Calculated properties

With DFT (r2SCAN), we obtain for LaY2BiTa2O12 (P2/c) a r²SCAN adhesion energy per unit area on silver (111) of 1.43 J m⁻².